First-principles data

DFT (LDA) run on Ta3WSi4As4 [P4mm] finished: modulus of rigidity = 121 GPa, elastic modulus (E) = 299 GPa
r2SCAN+rVV10 run on rhombohedral TaSe (tantalum selenide) [R-3m] finished: modulus of rigidity = 28 GPa, elastic modulus (E) = 72 GPa
r2SCAN+rVV10 run on monoclinic GdAg12Cd5AlSn5Te12Se12 [C2] finished: modulus of rigidity = 12 GPa, elastic modulus (E) = 34 GPa
r2SCAN+rVV10 run on orthorhombic Ba12Ga3AlTe2O24 [Cmmm] finished: modulus of rigidity = 44 GPa, elastic modulus (E) = 115 GPa
r2SCAN+rVV10 run on ZrSn2S6 [P-31m] finished: modulus of rigidity = 19 GPa, elastic modulus (E) = 48 GPa
DFT-r2SCAN run on TlMg4In7S16 [P2/m] finished: modulus of rigidity = 28 GPa, elastic modulus (E) = 74 GPa
DFT-r2SCAN run on CaLaGaHfO6 [Pc] finished: modulus of rigidity = 86 GPa, elastic modulus (E) = 223 GPa
DFT-r2SCAN run on triclinic LiCaLaWO6 [P-1] finished: modulus of rigidity = 54 GPa, elastic modulus (E) = 138 GPa
DFT-r2SCAN run on hexagonal Mo3N2 (molybdenum nitride) [P63/mmc] finished: modulus of rigidity = 137 GPa, elastic modulus (E) = 363 GPa
r2SCAN+U run on Li3FeO4 [I-43m] finished: modulus of rigidity = 76 GPa, elastic modulus (E) = 180 GPa
r2SCAN+rVV10 run on rhombohedral LiYS2 (lithium yttrium sulfide) [R-3m] finished: modulus of rigidity = 33 GPa, elastic modulus (E) = 83 GPa
DFT-r2SCAN run on cubic La3PrSi4O5N6 [P213] finished: modulus of rigidity = 56 GPa, elastic modulus (E) = 146 GPa
DFT-r2SCAN run on Ni2Cd3Ge [Fd-3m] finished: modulus of rigidity = 48 GPa, elastic modulus (E) = 127 GPa
r2SCAN+rVV10 run on tetragonal Cs2HfSBr4 [P4/mmm] finished: modulus of rigidity = 12 GPa, elastic modulus (E) = 30 GPa
r2SCAN+rVV10 run on rhombohedral Cs6SnO (cesium tin oxide) [R3m] finished: modulus of rigidity = 1 GPa, elastic modulus (E) = 2 GPa
DFT-r2SCAN run on tetragonal Y3GeTe2 [I4/mmm] finished: modulus of rigidity = 38 GPa, elastic modulus (E) = 94 GPa
DFT-r2SCAN run on orthorhombic CsMg4B3N6 [Immm] finished: modulus of rigidity = 26 GPa, elastic modulus (E) = 70 GPa
r2SCAN+rVV10 run on monoclinic NH4Mo6S12·3NH3 [Pm] finished: modulus of rigidity = 16 GPa, elastic modulus (E) = 42 GPa
DFT-r2SCAN run on monoclinic intermetallic Y5Ni2 [C2/c] finished: modulus of rigidity = 18 GPa, elastic modulus (E) = 48 GPa
DFT-r2SCAN run on chalcopyrite MgSnP2 finished: modulus of rigidity = 29 GPa, elastic modulus (E) = 76 GPa
DFT-r2SCAN run on hexagonal intermetallic CaFe3Ni2 [P6/mmm] finished: modulus of rigidity = 50 GPa, elastic modulus (E) = 131 GPa
r2SCAN+rVV10 run on hexagonal Li2MgO2 (lithium magnesium oxide) [P63/mmc] finished: modulus of rigidity = 65 GPa, elastic modulus (E) = 160 GPa
DFT-r2SCAN run on orthorhombic intermetallic Zr2Mn2FeAl [Cmcm] finished: modulus of rigidity = 68 GPa, elastic modulus (E) = 159 GPa
DFT-r2SCAN run on triclinic K2Ca4Si8O21 [P-1] finished: modulus of rigidity = 41 GPa, elastic modulus (E) = 104 GPa
DFT-r2SCAN run on cubic Tl2Ir2O7 (thallium iridium oxide) [Fd-3m] finished: modulus of rigidity = 87 GPa, elastic modulus (E) = 225 GPa
DFT-r2SCAN run on Pa2UTa3C6 [P63/mcm] finished: modulus of rigidity = 147 GPa, elastic modulus (E) = 369 GPa
DFT-r2SCAN run on orthorhombic intermetallic PtIn3 [Cmcm] finished: modulus of rigidity = 33 GPa, elastic modulus (E) = 88 GPa
DFT-r2SCAN run on tetragonal Ni5Fe4S4 (nickel iron sulfide) [I4/m] finished: modulus of rigidity = 47 GPa, elastic modulus (E) = 121 GPa
DFT-r2SCAN run on orthorhombic Cr2Zr2GeO12 [Pbcn] finished: modulus of rigidity = 25 GPa, elastic modulus (E) = 62 GPa
DFT-r2SCAN run on KIr4GaAl2Ge [P4/nmm] finished: modulus of rigidity = 37 GPa, elastic modulus (E) = 86 GPa
DFT-r2SCAN run on cubic Ti13O15 (titanium oxide) [Pm-3n] finished: modulus of rigidity = 116 GPa, elastic modulus (E) = 295 GPa
DFT-r2SCAN run on Sc3V6C8 [P-31m] finished: modulus of rigidity = 168 GPa, elastic modulus (E) = 396 GPa